The (110) surface of LiBi (space group P4/mmm) (9.4 Å film) was studied in DFT (PBEsol) (remark: doubtful), where its electronic density of states near the Fermi level (within about 0.2 eV) equals 0.490 states/eV per atom.

WGeSi (space group I4mm) was studied in DFT (PBEsol), where its electronic density of states near the Fermi level (within about 0.2 eV) equals 0.158 states/eV per atom, its mean Fermi speed equals 5.020 10⁵ m/s, its G_VRH equals 167.5 GPa, its aggregate Young's modulus Y (VRH) equals 397.9 GPa, its C11 equals 385.6 GPa and its C12 equals 137.2 GPa.

Within DFT (PBEsol), tetragonal Co2FeMn (space group P4mm) (remark: doubtful; without LO-TO splitting) is found to have a highest phonon wavenumber at q = 0 (without LO–TO splitting) of 245 cm⁻¹.

Within DFT (PBEsol), rhombohedral LiNaGeTeO6 (space group R3) is found to have a mass density of 4.576 g/cm3, a ⟨dNN⟩ of 1.959 angstrom, a lattice constant a of 5.088 angstrom and an average distance d_avg from Na to the 6 nearest atoms of 2.394 angstrom.